At the LDA level, 1T-WS2 (at 1 GPa) (remark: doubtful: it includes the strain energy of another functional's geometry) shows an enthalpy relative to the trigonal prismatic (2H) structure of 297.9 meV/atom.